β-Si3N4 (P63/m), C on Si's site next to a vacancy of N, charge 0, spin 1/2, on the N site with 3 Si at a mean 1.73 Å, about Cs symmetry, nucleus: N with 1 C at 1.45 Å and 2 Si at 1.76 Å, 1.45 Å from the atom with the most spin
functional: r2SCAN on HSE06 geometries
remark: in a test radical the isotropic part was over 25% off the all-electron value
isotropic hyperfine parameter A_iso of ¹⁴N: 23.8 MHz
b(¹⁴N) in A∥ = a + 2b: 4.26 MHz